Relaxed structures from a DFT study of Mn substituting for Co at the Σ3 (112)[1-10] symmetric tilt grain boundary in fluorite CoSi2

They can include metastable forms and reference structures, such as a clean host or a free molecule. Learned potentials proposed many of the starting structures, and made any amorphous part.

A periodic cell (Co65MnSi132, net moment 1.9 μB), relaxed in r2SCAN with the first 27 atoms held:
198
Lattice="11.276 0 0 0 9.2068 0 0 0 24.1439" pbc="T T T"
Si 0.94 2.665 0.966
Si 4.698 2.665 0.966
Si 8.457 2.665 0.966
Co 0.94 4.941 1.145
Co 4.698 4.941 1.145
Co 8.457 4.941 1.145
Si 0.94 7.253 1.174
Si 4.698 7.253 1.174
Si 8.457 7.253 1.174
Si 0.94 2.049 22.768
Si 4.698 2.049 22.768
Si 8.457 2.049 22.768
Si 0.94 6.707 22.861
Si 4.698 6.707 22.861
Si 8.457 6.707 22.861
Co 0.94 4.336 22.952
Co 4.698 4.336 22.952
Co 8.457 4.336 22.952
Si 2.819 5.311 23.992
Si 6.578 5.311 23.992
Si 10.336 5.311 23.992
Co 2.819 7.699 24.004
Co 6.578 7.699 24.004
Co 10.336 7.699 24.004
Si 2.819 0.884 24.141
Si 6.578 0.884 24.141
Si 10.336 0.884 24.141
Co 2.819 1.851 1.997
Co 6.578 1.852 1.997
Co 10.336 1.852 1.997
Si 2.818 8.722 2.092
Si 6.577 8.723 2.093
Si 10.335 8.723 2.093
Si 2.819 4.177 2.205
Si 6.579 4.178 2.206
Si 10.336 4.178 2.207
Si 0.938 1.13 3.182
Si 4.699 1.13 3.182
Si 8.456 1.13 3.186
Co 0.939 8.052 3.246
Co 4.697 8.052 3.246
Co 8.456 8.053 3.247
Si 0.938 5.716 3.266
Si 4.699 5.717 3.266
Si 8.457 5.716 3.265
Si 2.819 2.625 4.244
Si 6.581 2.625 4.245
Si 10.333 2.625 4.245
Co 2.819 4.939 4.343
Co 6.579 4.94 4.345
Co 10.335 4.94 4.346
Si 2.818 7.251 4.347
Si 6.577 7.252 4.347
Si 10.335 7.252 4.348
Co 0.936 1.879 5.339
Co 4.702 1.879 5.338
Co 8.457 1.88 5.346
Si 0.939 4.183 5.412
Si 4.7 4.183 5.412
Si 8.457 4.183 5.423
Si 0.938 8.778 5.416
Si 4.699 8.778 5.416
Si 8.457 8.78 5.418
Si 2.819 1.106 6.409
Si 6.579 1.11 6.433
Si 10.335 1.11 6.433
Si 2.818 5.715 6.503
Si 6.585 5.715 6.506
Si 10.327 5.715 6.507
Co 2.819 8.011 6.521
Co 6.577 8.014 6.521
Co 10.336 8.014 6.521
Si 0.927 2.66 7.508
Si 4.704 2.66 7.508
Si 8.454 2.651 7.521
Co 0.933 4.97 7.593
Co 4.704 4.97 7.592
Co 8.456 4.954 7.612
Si 8.456 7.245 7.608
Si 0.937 7.262 7.619
Si 4.7 7.263 7.619
Co 2.816 1.871 8.558
Co 6.582 1.877 8.601
Co 10.327 1.877 8.601
Si 2.819 4.162 8.635
Si 6.575 4.17 8.669
Si 10.338 4.169 8.669
Si 2.816 8.777 8.651
Si 6.584 8.774 8.656
Si 10.324 8.774 8.656
Si 0.94 1.121 9.593
Si 4.694 1.121 9.592
Si 8.455 1.092 9.649
Si 0.926 5.663 9.745
Si 4.706 5.665 9.742
Si 8.453 5.611 9.781
Co 8.453 8.008 9.842
Co 0.929 8.074 9.868
Co 4.702 8.075 9.868
Si 2.817 2.436 10.746
Si 6.574 7.145 10.709
Si 10.332 7.145 10.709
Si 2.816 7.176 10.704
Si 6.58 2.481 10.775
Si 10.329 2.482 10.775
Mn 2.817 4.832 10.945
Co 6.553 4.853 10.89
Co 10.351 4.853 10.89
Co 0.94 1.41 11.895
Co 4.696 1.409 11.894
Co 8.456 1.521 11.933
Si 8.454 3.894 11.92
Si 0.932 3.758 12.012
Si 4.702 3.755 12.015
Si 0.928 8.27 12.102
Si 4.703 8.269 12.103
Si 8.454 8.331 12.069
Si 6.571 6.526 13.052
Si 10.334 6.526 13.052
Si 2.815 6.552 13.065
Si 6.553 1.945 13.235
Si 10.357 1.944 13.235
Si 2.817 1.962 13.223
Co 6.587 4.256 13.235
Co 10.324 4.255 13.235
Co 2.817 4.286 13.262
Co 0.93 7.344 14.105
Co 4.7 7.344 14.106
Co 8.453 7.361 14.074
Si 0.938 0.472 14.168
Si 4.694 0.472 14.168
Si 8.454 0.491 14.165
Si 0.925 5.023 14.3
Si 4.708 5.024 14.3
Si 8.455 5.033 14.294
Co 2.816 1.156 15.306
Co 6.571 1.154 15.316
Co 10.337 1.154 15.316
Si 2.816 8.074 15.28
Si 6.579 8.076 15.274
Si 10.33 8.076 15.274
Si 2.816 3.482 15.371
Si 6.578 3.484 15.353
Si 10.331 3.484 15.353
Si 0.936 6.574 16.344
Si 4.697 6.574 16.344
Si 8.454 6.582 16.331
Si 0.937 1.95 16.419
Si 4.696 1.949 16.42
Si 8.455 1.953 16.419
Co 0.932 4.259 16.437
Co 4.701 4.259 16.436
Co 8.455 4.267 16.431
Co 2.817 7.324 17.437
Co 6.578 7.325 17.434
Co 10.332 7.325 17.434
Si 2.817 0.421 17.484
Si 6.576 0.422 17.488
Si 10.335 0.422 17.488
Si 2.817 5.021 17.501
Si 6.578 5.023 17.503
Si 10.332 5.023 17.504
Si 0.937 8.093 18.52
Si 4.698 8.093 18.52
Si 8.455 8.095 18.521
Co 0.939 1.187 18.591
Co 4.695 1.186 18.591
Co 8.455 1.188 18.59
Si 0.938 3.485 18.593
Si 4.698 3.485 18.593
Si 8.456 3.488 18.588
Si 2.819 6.548 19.609
Si 6.578 6.55 19.608
Si 10.335 6.55 19.608
Si 2.817 1.95 19.684
Si 6.575 1.951 19.681
Si 10.335 1.952 19.681
Co 2.818 4.242 19.68
Co 6.577 4.244 19.68
Co 10.335 4.244 19.68
Si 0.94 0.425 20.729
Si 4.699 0.425 20.729
Si 8.458 0.426 20.729
Si 0.939 5.031 20.741
Si 4.697 5.031 20.741
Si 8.456 5.032 20.741
Co 0.94 7.324 20.689
Co 4.699 7.323 20.689
Co 8.458 7.325 20.69
Si 2.821 8.098 21.718
Si 6.579 8.099 21.718
Si 10.338 8.099 21.718
Si 2.819 3.569 21.838
Si 6.578 3.569 21.838
Si 10.336 3.569 21.839
Co 2.819 1.17 21.911
Co 6.577 1.172 21.91
Co 10.337 1.172 21.91

A periodic cell (Co65MnSi132), relaxed in r2SCAN with the first 27 atoms held:
198
Lattice="11.276 0 0 0 9.2068 0 0 0 24.1439" pbc="T T T"
Si 0.94 2.665 0.966
Si 4.698 2.665 0.966
Si 8.457 2.665 0.966
Co 0.94 4.941 1.145
Co 4.698 4.941 1.145
Co 8.457 4.941 1.145
Si 0.94 7.253 1.174
Si 4.698 7.253 1.174
Si 8.457 7.253 1.174
Si 0.94 2.049 22.768
Si 4.698 2.049 22.768
Si 8.457 2.049 22.768
Si 0.94 6.707 22.861
Si 4.698 6.707 22.861
Si 8.457 6.707 22.861
Co 0.94 4.336 22.952
Co 4.698 4.336 22.952
Co 8.457 4.336 22.952
Si 2.819 5.311 23.992
Si 6.578 5.311 23.992
Si 10.336 5.311 23.992
Co 2.819 7.699 24.004
Co 6.578 7.699 24.004
Co 10.336 7.699 24.004
Si 2.819 0.884 24.141
Si 6.578 0.884 24.141
Si 10.336 0.884 24.141
Co 2.819 1.845 2
Co 6.577 1.847 2
Co 10.337 1.845 2
Si 2.82 8.716 2.094
Si 6.578 8.717 2.093
Si 10.335 8.716 2.093
Si 2.819 4.166 2.208
Si 6.577 4.169 2.21
Si 10.336 4.166 2.207
Si 0.94 1.116 3.185
Si 4.698 1.119 3.192
Si 8.455 1.119 3.191
Co 0.939 8.039 3.246
Co 4.7 8.041 3.247
Co 8.455 8.04 3.245
Si 0.939 5.699 3.269
Si 4.699 5.701 3.271
Si 8.455 5.701 3.27
Si 2.821 2.601 4.257
Si 6.576 2.603 4.258
Si 10.335 2.6 4.257
Co 2.82 4.916 4.347
Co 10.335 4.914 4.347
Si 2.819 7.224 4.336
Si 6.577 7.228 4.344
Si 10.334 7.223 4.336
Co 6.577 4.918 4.353
Co 0.942 1.843 5.35
Co 4.699 1.851 5.362
Co 8.453 1.851 5.358
Si 0.94 4.141 5.414
Si 4.698 4.149 5.427
Si 8.457 4.149 5.426
Si 0.94 8.75 5.422
Si 4.703 8.754 5.422
Si 8.454 8.753 5.419
Si 10.337 1.071 6.443
Si 2.819 1.076 6.459
Si 6.575 1.08 6.463
Si 2.821 5.671 6.515
Si 6.576 5.676 6.523
Si 10.335 5.67 6.514
Co 2.822 7.976 6.5
Co 6.579 7.98 6.514
Co 10.332 7.972 6.501
Si 0.942 2.586 7.542
Si 8.449 2.598 7.547
Si 4.69 2.595 7.554
Co 0.941 4.889 7.595
Co 4.697 4.901 7.612
Co 8.457 4.905 7.612
Si 0.94 7.189 7.567
Si 4.697 7.201 7.59
Si 8.457 7.204 7.599
Co 2.814 1.82 8.648
Co 10.337 1.816 8.618
Si 2.816 8.724 8.645
Si 10.336 8.72 8.644
Co 6.566 1.827 8.655
Si 2.816 4.12 8.685
Si 6.578 4.13 8.686
Si 10.337 4.12 8.676
Si 6.574 8.73 8.657
Si 0.936 1.013 9.707
Si 4.687 1.046 9.723
Si 8.459 1.053 9.676
Si 0.936 5.579 9.752
Si 4.695 5.589 9.771
Si 8.463 5.593 9.771
Co 0.938 7.921 9.759
Co 4.691 7.959 9.799
Co 8.46 7.973 9.816
Si 2.813 7.119 10.687
Si 6.576 7.135 10.692
Si 10.341 7.117 10.697
Si 2.802 2.468 10.804
Si 6.568 2.491 10.807
Si 10.328 2.467 10.751
Co 2.803 4.836 10.902
Co 10.34 4.828 10.895
Co 6.586 4.854 10.896
Si 0.931 3.861 11.939
Si 4.697 3.937 11.925
Co 0.912 1.521 11.958
Co 8.434 1.524 11.954
Co 4.685 1.575 12.007
Si 8.483 3.892 11.971
Si 0.918 8.38 11.968
Si 4.737 8.384 12.009
Si 8.449 8.36 12.042
Si 2.832 6.524 13.026
Si 6.573 6.588 13.047
Si 10.341 6.576 13.058
Si 10.257 1.986 13.205
Co 6.579 4.312 13.243
Si 2.822 1.872 13.287
Si 6.591 1.992 13.264
Co 2.824 4.254 13.27
Co 10.376 4.316 13.301
Si 0.852 0.457 14.086
Co 0.972 7.447 14.065
Co 4.682 7.419 14.064
Co 8.458 7.395 14.074
Si 4.667 0.513 14.164
Si 8.428 0.51 14.182
Mn 0.968 2.744 14.309
Si 4.705 5.094 14.275
Si 8.452 5.078 14.292
Si 0.968 5.174 14.283
Si 2.833 8.135 15.23
Co 6.516 1.176 15.335
Co 10.327 1.213 15.313
Si 6.574 3.528 15.349
Si 6.581 8.093 15.264
Si 10.319 8.117 15.27
Si 2.847 3.591 15.396
Si 10.248 3.558 15.411
Si 0.928 6.62 16.337
Si 4.702 6.596 16.324
Si 8.45 6.614 16.331
Si 4.688 1.983 16.437
Si 8.421 1.975 16.429
Co 0.926 4.306 16.408
Co 4.677 4.267 16.425
Co 8.417 4.301 16.45
Si 0.877 2.007 16.491
Si 2.835 0.484 17.433
Co 6.568 7.346 17.424
Co 2.821 7.411 17.375
Co 10.331 7.356 17.428
Si 6.583 0.44 17.509
Si 10.315 0.444 17.489
Si 2.8 5.098 17.505
Si 6.547 5.052 17.513
Si 10.323 5.059 17.514
Si 0.936 8.118 18.523
Si 4.697 8.117 18.53
Si 8.448 8.114 18.524
Co 0.971 1.215 18.558
Co 4.684 1.212 18.58
Co 8.457 1.211 18.595
Si 0.93 3.545 18.589
Si 4.703 3.521 18.602
Si 8.454 3.514 18.603
Si 2.818 6.601 19.581
Si 6.575 6.574 19.608
Si 10.334 6.574 19.606
Si 2.82 1.988 19.696
Si 6.571 1.973 19.68
Si 10.346 1.97 19.675
Co 2.813 4.29 19.665
Co 6.572 4.268 19.684
Co 10.339 4.267 19.683
Si 0.944 0.443 20.714
Si 4.695 0.441 20.722
Si 8.458 0.44 20.73
Si 8.455 5.045 20.745
Si 4.694 5.051 20.748
Co 0.942 7.342 20.68
Co 4.694 7.34 20.687
Co 8.457 7.34 20.69
Si 0.938 5.053 20.75
Si 2.819 8.11 21.725
Si 6.576 8.109 21.722
Si 10.338 8.11 21.721
Si 2.819 3.585 21.829
Si 6.579 3.579 21.838
Si 10.335 3.579 21.837
Co 2.817 1.184 21.904
Co 6.574 1.182 21.904
Co 10.342 1.183 21.9

A periodic cell (Co65MnSi132), relaxed in r2SCAN with the first 27 atoms held:
198
Lattice="11.276 0 0 0 9.2068 0 0 0 24.1439" pbc="T T T"
Si 0.94 2.665 0.966
Si 4.698 2.665 0.966
Si 8.457 2.665 0.966
Co 0.94 4.941 1.145
Co 4.698 4.941 1.145
Co 8.457 4.941 1.145
Si 0.94 7.253 1.174
Si 4.698 7.253 1.174
Si 8.457 7.253 1.174
Si 0.94 2.049 22.768
Si 4.698 2.049 22.768
Si 8.457 2.049 22.768
Si 0.94 6.707 22.861
Si 4.698 6.707 22.861
Si 8.457 6.707 22.861
Co 0.94 4.336 22.952
Co 4.698 4.336 22.952
Co 8.457 4.336 22.952
Si 2.819 5.311 23.992
Si 6.578 5.311 23.992
Si 10.336 5.311 23.992
Co 2.819 7.699 24.004
Co 6.578 7.699 24.004
Co 10.336 7.699 24.004
Si 2.819 0.884 24.141
Si 6.578 0.884 24.141
Si 10.336 0.884 24.141
Co 6.572 1.846 2.007
Co 10.341 1.847 2.008
Co 2.819 1.85 2.004
Si 2.818 8.716 2.087
Si 6.575 8.716 2.092
Si 10.335 8.716 2.091
Si 2.818 4.177 2.211
Si 6.578 4.17 2.206
Si 10.336 4.172 2.208
Si 0.943 1.123 3.2
Si 4.693 1.123 3.206
Si 8.455 1.121 3.183
Co 0.939 8.044 3.248
Co 4.695 8.044 3.247
Co 8.456 8.044 3.246
Si 0.939 5.712 3.26
Si 4.693 5.708 3.265
Si 8.457 5.703 3.268
Si 2.822 2.618 4.24
Si 6.564 2.607 4.262
Si 10.346 2.606 4.261
Co 6.572 4.925 4.345
Co 10.343 4.927 4.348
Si 6.574 7.236 4.339
Si 10.333 7.236 4.34
Co 2.812 4.941 4.357
Si 2.816 7.253 4.359
Co 8.455 1.853 5.345
Co 0.969 1.859 5.381
Co 4.676 1.859 5.388
Si 0.932 4.181 5.42
Si 4.7 4.167 5.407
Si 8.458 4.157 5.404
Si 0.935 8.755 5.407
Si 4.697 8.752 5.41
Si 8.452 8.752 5.42
Si 6.584 1.081 6.43
Si 10.315 1.075 6.431
Si 2.824 1.09 6.479
Si 2.803 5.71 6.508
Si 6.548 5.684 6.507
Si 10.34 5.679 6.512
Co 2.813 8.017 6.549
Co 6.567 7.981 6.518
Co 10.342 7.978 6.518
Si 0.899 2.605 7.473
Si 8.43 2.615 7.524
Si 4.667 2.6 7.554
Co 4.671 4.883 7.612
Co 8.431 4.932 7.583
Si 0.931 7.197 7.601
Si 4.701 7.195 7.601
Si 8.451 7.222 7.596
Co 0.947 4.883 7.652
Co 6.546 1.842 8.613
Co 10.328 1.859 8.603
Si 10.263 4.166 8.633
Si 6.582 4.149 8.67
Si 2.857 4.206 8.681
Si 6.583 8.742 8.653
Si 10.315 8.747 8.65
Si 2.829 8.777 8.66
Si 0.927 1.008 9.608
Si 4.641 1.11 9.612
Si 8.439 1.073 9.658
Mn 0.995 3.24 9.756
Si 4.708 5.645 9.775
Si 8.452 5.624 9.761
Si 0.947 5.712 9.771
Co 0.959 8.038 9.832
Co 4.69 8.036 9.813
Co 8.457 7.997 9.818
Si 2.833 7.152 10.729
Si 6.573 7.162 10.7
Si 10.334 7.152 10.711
Si 2.894 2.503 10.812
Si 6.585 2.497 10.784
Si 10.253 2.477 10.797
Co 10.366 4.853 10.823
Co 2.816 4.876 10.85
Co 6.576 4.869 10.87
Co 0.948 1.517 11.887
Co 4.684 1.514 11.9
Co 8.445 1.551 11.948
Si 4.716 3.925 11.946
Si 8.474 3.945 11.919
Si 0.931 3.888 12.045
Si 8.457 8.376 12.045
Si 4.68 8.336 12.062
Si 0.949 8.354 12.07
Si 2.821 6.576 13.082
Si 6.578 6.608 13.055
Si 10.341 6.612 13.077
Si 6.549 2.022 13.237
Si 10.353 2.038 13.243
Co 2.826 4.306 13.236
Co 6.593 4.341 13.239
Co 10.341 4.351 13.248
Si 2.809 2.008 13.252
Si 0.938 0.536 14.15
Co 0.947 7.416 14.089
Co 4.699 7.402 14.086
Co 8.456 7.428 14.073
Si 4.691 0.528 14.153
Si 8.457 0.55 14.153
Si 0.951 5.097 14.305
Si 4.709 5.075 14.295
Si 8.458 5.095 14.297
Co 2.817 1.2 15.311
Co 6.568 1.206 15.304
Co 10.341 1.211 15.306
Si 6.581 3.539 15.348
Si 2.826 8.12 15.281
Si 6.579 8.128 15.271
Si 10.335 8.13 15.271
Si 2.825 3.532 15.354
Si 10.334 3.543 15.354
Si 0.942 6.626 16.338
Si 4.699 6.62 16.335
Si 8.458 6.629 16.328
Si 0.941 1.997 16.424
Si 4.696 1.994 16.423
Si 8.455 1.998 16.416
Co 0.943 4.308 16.428
Co 4.702 4.305 16.433
Co 8.457 4.311 16.434
Co 2.821 7.356 17.439
Co 6.579 7.362 17.43
Co 10.337 7.362 17.43
Si 2.819 0.456 17.481
Si 6.577 0.46 17.477
Si 10.337 0.461 17.477
Si 2.822 5.055 17.505
Si 6.579 5.059 17.506
Si 10.339 5.059 17.503
Si 0.94 8.125 18.521
Si 4.7 8.122 18.522
Si 8.458 8.125 18.521
Co 0.939 1.217 18.59
Co 4.697 1.215 18.59
Co 8.457 1.217 18.585
Si 0.94 3.517 18.584
Si 4.7 3.516 18.586
Si 8.457 3.518 18.584
Si 2.821 6.57 19.609
Si 6.579 6.573 19.604
Si 10.337 6.574 19.604
Si 2.818 1.972 19.683
Si 6.577 1.974 19.681
Si 10.335 1.974 19.681
Co 2.82 4.264 19.679
Co 6.578 4.266 19.68
Co 10.337 4.267 19.678
Si 0.941 0.441 20.726
Si 4.7 0.441 20.725
Si 8.458 0.442 20.723
Si 0.94 5.046 20.743
Si 4.699 5.047 20.744
Si 8.457 5.047 20.744
Co 0.941 7.339 20.689
Co 4.701 7.34 20.69
Co 8.458 7.34 20.689
Si 2.821 8.109 21.72
Si 6.58 8.11 21.72
Si 10.338 8.11 21.72
Si 2.82 3.577 21.835
Si 6.578 3.577 21.836
Si 10.337 3.578 21.835
Co 2.82 1.18 21.91
Co 6.579 1.181 21.908
Co 10.337 1.181 21.909

A periodic cell (Co65MnSi132), relaxed in r2SCAN with the first 27 atoms held:
198
Lattice="11.276 0 0 0 9.2068 0 0 0 24.1439" pbc="T T T"
Si 0.94 2.665 0.966
Si 4.698 2.665 0.966
Si 8.457 2.665 0.966
Co 0.94 4.941 1.145
Co 4.698 4.941 1.145
Co 8.457 4.941 1.145
Si 0.94 7.253 1.174
Si 4.698 7.253 1.174
Si 8.457 7.253 1.174
Si 0.94 2.049 22.768
Si 4.698 2.049 22.768
Si 8.457 2.049 22.768
Si 0.94 6.707 22.861
Si 4.698 6.707 22.861
Si 8.457 6.707 22.861
Co 0.94 4.336 22.952
Co 4.698 4.336 22.952
Co 8.457 4.336 22.952
Si 2.819 5.311 23.992
Si 6.578 5.311 23.992
Si 10.336 5.311 23.992
Co 2.819 7.699 24.004
Co 6.578 7.699 24.004
Co 10.336 7.699 24.004
Si 2.819 0.884 24.141
Si 6.578 0.884 24.141
Si 10.336 0.884 24.141
Co 2.818 1.854 2.002
Co 6.576 1.852 2.003
Co 10.337 1.853 2.003
Si 2.818 8.726 2.094
Si 6.577 8.724 2.092
Si 10.335 8.724 2.092
Si 2.819 4.179 2.211
Si 6.577 4.178 2.21
Si 10.338 4.178 2.21
Si 0.94 1.136 3.201
Si 4.695 1.136 3.201
Si 8.456 1.135 3.194
Co 0.937 8.057 3.247
Co 4.697 8.056 3.247
Co 8.455 8.055 3.246
Si 0.939 5.72 3.267
Si 4.697 5.72 3.267
Si 8.456 5.719 3.268
Si 2.818 2.632 4.256
Si 6.573 2.629 4.256
Si 10.339 2.629 4.256
Co 2.818 4.948 4.348
Co 6.574 4.944 4.347
Co 10.338 4.944 4.348
Si 2.817 7.259 4.347
Si 6.576 7.256 4.348
Si 10.334 7.257 4.348
Co 0.945 1.893 5.365
Co 4.691 1.893 5.365
Co 8.456 1.888 5.356
Si 0.941 4.193 5.431
Si 4.695 4.192 5.43
Si 8.456 4.189 5.415
Si 0.936 8.795 5.416
Si 4.699 8.795 5.416
Si 8.456 8.79 5.416
Si 6.572 1.124 6.449
Si 10.339 1.124 6.449
Si 2.818 1.135 6.481
Si 2.816 5.73 6.51
Si 6.566 5.725 6.509
Si 10.342 5.725 6.509
Co 2.817 8.037 6.508
Co 6.577 8.027 6.517
Co 10.333 8.027 6.517
Si 8.453 2.67 7.527
Si 0.948 2.655 7.551
Si 4.683 2.655 7.551
Co 0.945 4.964 7.612
Co 4.688 4.963 7.612
Co 8.454 4.98 7.587
Si 0.942 7.262 7.589
Si 4.692 7.261 7.589
Si 8.454 7.276 7.615
Co 6.567 1.893 8.619
Co 10.339 1.893 8.62
Si 2.815 8.8 8.649
Co 2.816 1.902 8.686
Si 2.816 4.202 8.7
Si 6.578 4.186 8.659
Si 10.33 4.187 8.659
Si 6.569 8.796 8.652
Si 10.336 8.796 8.653
Si 8.453 1.143 9.616
Si 0.931 1.11 9.719
Si 4.7 1.109 9.72
Si 8.452 5.69 9.731
Si 0.92 5.652 9.769
Si 4.708 5.652 9.768
Co 0.925 8.022 9.8
Co 4.703 8.021 9.799
Co 8.452 8.084 9.864
Si 2.814 7.216 10.671
Si 6.566 7.175 10.708
Si 10.338 7.175 10.708
Si 6.566 2.524 10.796
Si 10.341 2.525 10.796
Si 2.814 2.581 10.839
Co 6.622 4.879 10.859
Co 10.281 4.879 10.86
Co 2.813 4.95 10.972
Co 8.454 1.428 11.908
Si 0.964 4.018 11.858
Si 4.662 4.018 11.857
Co 0.928 1.638 12.007
Co 4.702 1.638 12.007
Si 8.452 3.834 11.955
Si 0.986 8.402 12.029
Si 4.646 8.403 12.028
Si 8.452 8.286 12.089
Si 2.813 6.34 12.922
Si 6.573 6.52 13.03
Si 10.331 6.522 13.031
Si 2.815 1.896 13.233
Si 6.638 1.901 13.243
Si 10.269 1.904 13.244
Co 6.518 4.199 13.19
Co 10.384 4.204 13.192
Co 0.971 7.337 14.043
Co 4.657 7.336 14.043
Co 8.451 7.301 14.075
Si 8.454 0.432 14.18
Si 0.922 0.464 14.166
Si 4.708 0.463 14.165
Si 0.842 5.046 14.239
Si 4.787 5.044 14.24
Si 8.451 4.975 14.245
Mn 2.816 5.745 15.203
Si 6.571 8.046 15.241
Si 10.334 8.047 15.242
Si 2.815 8.155 15.222
Co 6.578 1.125 15.318
Co 10.328 1.125 15.319
Co 2.815 1.181 15.304
Si 2.815 3.421 15.339
Si 6.58 3.458 15.342
Si 10.326 3.459 15.342
Si 8.454 6.549 16.322
Si 0.865 6.6 16.342
Si 4.766 6.599 16.343
Si 0.919 1.946 16.43
Si 4.711 1.946 16.43
Si 8.453 1.928 16.424
Co 8.453 4.235 16.399
Co 0.961 4.276 16.374
Co 4.67 4.276 16.375
Co 2.816 7.299 17.361
Co 6.588 7.315 17.427
Co 10.32 7.314 17.427
Si 2.817 0.407 17.479
Si 6.579 0.41 17.496
Si 10.332 0.41 17.496
Si 2.816 4.989 17.548
Si 6.577 4.999 17.481
Si 10.33 4.998 17.48
Si 0.944 8.088 18.512
Si 4.688 8.087 18.512
Si 8.455 8.088 18.526
Co 0.942 1.181 18.586
Co 4.692 1.18 18.586
Co 8.455 1.182 18.593
Si 0.935 3.482 18.563
Si 4.7 3.482 18.563
Si 8.456 3.479 18.575
Si 6.578 6.541 19.602
Si 10.336 6.541 19.602
Si 2.819 6.556 19.587
Si 2.816 1.946 19.682
Si 6.574 1.942 19.681
Si 10.335 1.942 19.681
Co 2.817 4.237 19.68
Co 6.571 4.235 19.661
Co 10.34 4.234 19.661
Si 0.941 0.425 20.729
Si 4.698 0.425 20.73
Si 8.457 0.421 20.735
Si 0.938 5.028 20.738
Si 4.697 5.028 20.738
Si 8.456 5.021 20.732
Co 0.946 7.321 20.676
Co 4.694 7.321 20.676
Co 8.458 7.315 20.688
Si 2.82 8.097 21.717
Si 6.576 8.092 21.713
Si 10.34 8.092 21.713
Si 2.819 3.567 21.841
Si 6.578 3.567 21.831
Si 10.336 3.567 21.831
Co 2.819 1.17 21.908
Co 6.577 1.167 21.912
Co 10.337 1.167 21.912
